[PET-OMat-S (machine-learned potential)] CoNi3Si8 (space group Pmmm), -0.75% biaxial strain in the (001) plane: energy relative to the unstrained structure = 0.999 meV atom⁻¹, half-trace of the in-plane stress tensor (compression negative) = -1.638 GPa
[SCAN] GaAlS3 (space group Cm) (remark: doubtful: it includes the strain energy of another functional's geometry): ΔH_f = -0.96 eV atom⁻¹